Simulation summary

r2SCAN+U predicts that Ba$_3$Fe$_2$O$_7$ (space group I4/mmm, No. 139) has an ω$_p$ of 2.10 eV, a root mean square (RMS) electron velocity on the Fermi surface of 3.41 ×10⁵ m/s, a figure of merit ρ$_{0λ}$ of 52.6 ×10⁻¹⁶ Ω m², a lowest free-carrier plasma energy of 0.67 eV, a largest intraband plasma frequency of 2.53 eV and a ρ$_{0λ}$ along the best axis of 38.3 ×10⁻¹⁶ Ω m². r²SCAN gives V$_4$ZnC$_3$ (space group P6$_3$/mmc, No. 194) a principal component of the electric field gradient at the zinc site of -5.55 ×10²¹ V/m², an electric field gradient asymmetry η at the zinc nucleus of 0.00, an abs(C$_Q$) for Zn of 16.4 MHz and a highest-frequency Zn NQR line of 4.92 MHz. r²SCAN gives LaYRh$_4$Si$_4$ (space group P4/mmm, No. 123) a La 5d contribution to N(E$_F$) in states per eV per La atom of 0.66, a La 4f contribution to N(E$_F$) in states per eV per La atom of 0.066, an Y 4d contribution to N(E$_F$) in states per eV per Y atom of 0.65, a Rh 4d contribution to N(E$_F$) in states per eV per Rh atom of 0.43 and a Si 3p contribution to N(E$_F$) in states per eV per Si atom of 0.26. r2SCAN shifted to the HSE06 gap with spin–orbit coupling predicts that Cs$_2$PbI$_2$Br$_2$ (space group I4/mmm, No. 139) has a long-wavelength refractive index of 2.03, a clamped-ion dielectric permittivity ε(∞) of 4.12, an optical constant n at 589 nm of 2.16, a birefringence in the long-wavelength limit of 0.016, a birefringence at a wavelength of 589 nm of 0.078 and a threshold energy for direct absorption of 1 per micrometer of 1.80 eV.